crystal	space group	case	functional	remark	¹¹⁹Sn isotropic hyperfine parameter [MHz]	¹¹⁹Sn dipolar hyperfine coupling T (A∥ = a_iso + 2T) [MHz]
rutile O2Sn	P42/mnm, No. 136	Zn_{Sn}–V_{O} complex, charge +1, spin 1/2, about Cs symmetry, nucleus: Sn with 6 O at 2.02 to 2.15 Å, 2.15 Å from the atom with the most spin	PBEsol on HSE06 geometries	the isotropic part lacks core polarization	167	3.70